DFT results

* Zr dissolved in Ni at 800 K: DFT (r2SCAN) intergranular segregation free energy -1.08 eV, E<sub>seg</sub>,min -1.24 eV, lattice volume expansion per solute atom 9.91 Å³
* Zn dissolved in Ag at 650 K: DFT (r2SCAN) intergranular segregation free energy -0.164 eV, E<sub>seg</sub>,min -0.273 eV, lattice volume expansion per solute atom -3.12 Å³
* Bi dissolved in Cu at 750 K: DFT (r2SCAN) intergranular segregation free energy -1.03 eV, E<sub>seg</sub>,min -1.52 eV, lattice volume expansion per solute atom 16.3 Å³
* In in Ag at 800 K: DFT (r2SCAN) intergranular segregation free energy -0.104 eV, E<sub>seg</sub>,min -0.209 eV, lattice volume expansion per solute atom 4.15 Å³